DFT results

crystal	case	method	remark	result
amorphous indium-zinc oxide (1:1 In:Zn)	In atom (bonded to 6 O; 3.44 Å from the defect) at an O vacancy with one H 2.3 Å away (charge -1; as H on metal; the missing O was bonded to 1 In and 3 Zn; the metals nearest to the vacant site are In at 1.5 Å, Zn at 1.7 Å, Zn at 1.9 Å, Zn at 2.4 Å and Zn at 3.4 Å)	r²SCAN	not checked against measurements; a learned potential made the glass; it may ionize in a larger cell; metals trap two of the electrons, and in HSE06 such forms are almost never as stable as charge +1; without the cell's charged background, about 0.2 eV higher per unit of positive charge; with the core hole its sign may differ	initial-state ΔBE(In 1s) vs. the In mean in the defect-free film -0.04 eV; In 1s BE shift (initial state only, same atom, defective minus pristine) -0.10 eV
zircon-type hafnium(IV) silicate	manganese-for-hafnium substitution (MnHf), charge 0, spin 3/2, about C2v symmetry, nucleus: Si with 4 O at 1.63 to 1.64 Å, 3.68 Å from the atom with the most spin, mean of 2 alike	PBEsol on HSE06 geometries	the isotropic part lacks core polarization	²⁹Si isotropic hf coupling (Axx + Ayy + Azz)/3 -4.13 MHz; axial component b of the ²⁹Si hyperfine tensor (A∥ = a + 2b) -0.54 MHz